Fe<sub>2</sub>Mn (Cmcm)
functional: PBEsol+DMFT
largest screened d-shell local moment in the paramagnetic phase: 0.652 Bohr magnetons
maximum instantaneous local moment of a d shell: 2.137 Bohr magnetons
quasiparticle mass enhancement: 1.811